{"formula": "YB3O6 (yttrium metaborate)", "sg": "#4", "xc": "r²SCAN", "energy of formation [eV/atom]": -2.94}
{"formula": "strontium manganese oxide Sr5Mn5O13", "sg": "#83", "xc": "r2SCAN+U", "density [g/cm³]": 5.40, "energy above competing phases [meV/atom]": 4}
{"formula": "Zr6CN3", "sg": "#146", "xc": "r²SCAN", "volume [Å³/atom]": 14.7}
{"formula": "C16 Zr2Ni", "case": "(312) face, spin-restricted", "xc": "r²SCAN", "surface energy [J/m2]": 1.91}
{"formula": "Mo3Ge2N2", "sg": "#57", "xc": "r²SCAN", "net moment [μB/atom]": 0.03}
{"formula": "hafnium platinum nitride Hf6Pt8N3", "sg": "#147", "case": "(0001) face", "xc": "r²SCAN", "surface energy [J/m2]": 0.91}
{"formula": "Fe3V2O8(AsO4)", "sg": "Cmcm", "xc": "r2SCAN+U", "largest atomic moment [μB]": 4.00, "lead of parallel spins over the best other order [meV per magnetic atom]": -25}
{"formula": "RhPdCu2ZnAl3", "sg": "#160", "xc": "HSEsol", "net moment [μB/atom]": 0.00}
{"formula": "YZr2VO8", "sg": "I-4", "xc": "r²SCAN", "density [g/cm³]": 5.38, "energy above competing phases [meV/atom]": 80, "cohesive energy [eV/atom]": 7.01}
{"formula": "lithium protactinium oxide LiPaO3", "sg": "#63", "xc": "r²SCAN", "shear modulus [GPa]": 65, "Young's modulus [GPa]": 169}
{"formula": "Ba4Sr8Ca4LaAsS16", "sg": "#87", "xc": "r2SCAN+rVV10", "energy of formation [eV/atom]": -2.39}
{"formula": "Pb4Sn11MoTe16", "sg": "I4/mmm", "xc": "r2SCAN+rVV10", "volume [Å³/atom]": 32.0}
{"formula": "Ag2Mn(CO3)2", "sg": "#148", "xc": "r2SCAN+U+rVV10", "energy of formation [eV/atom]": -1.30}
{"formula": "rock-salt YS", "sg": "Fm-3m", "xc": "r2SCAN+rVV10", "energy of formation [eV/atom]": -2.31}
{"formula": "thorium hafnium oxide ThHfO4", "sg": "#15", "xc": "G0W0 with the Bethe-Salpeter equation (from r2SCAN)", "calculated optical gap by G0W0 and the Bethe-Salpeter equation [eV]": 6.50, "energy of the lowest direct exciton by G0W0 and the Bethe-Salpeter equation [eV]": 6.54, "calculated binding energy of the exciton that the optical gap counts [eV]": 0.59}
{"formula": "V-Ni compound V3Ni4", "sg": "#139", "xc": "r²SCAN", "shear modulus [GPa]": 90, "Young's modulus [GPa]": 238}